Calculated properties

GLLB-SC gives wurtzite CdTe [P63mc] (-0.8% biaxial strain in the (10-10) plane) a directionally averaged hole effective mass (harmonic mean) of 0.261 m_e. In the lab, unstrained CdTe (zincblende, F-43m) shows a hole mass of 0.66 m_e (77 K).
r2SCAN+rVV10+SOC gives orthorhombic Mo2IrAg2Pt3 [Pmm2, no. 25] ([001] axis strained by -3%, remaining dimensions unchanged) a N(E) within ~0.2 eV of E_F of 0.824 states/eV per atom.
r2SCAN+D3(BJ)-ATM gives triclinic C3H6Cl6Si3 [P-1, no. 2] (P = 1 GPa) (remark: doubtful) a m_e* of 2.41 m_e.
r2SCAN gives orthorhombic ZrNb3Pt8 [Immm, no. 71] a density ρ of 16.16 g/cm^3, an average nearest-neighbor distance ⟨d_NN⟩ of 2.739 Å, an a of 4.830 Å, a lattice constant b of 8.488 Å, a lattice parameter c of 9.682 Å and an avg. NN distance at the Zr site (10 neighbors) of 2.826 Å.